At the r2SCAN meta-GGA level, 57Fe Mössbauer spectroscopy of V2FeRuAs2 in Pm, no. 6 shows a mean isomer shift against α-iron of -0.05 mm/s.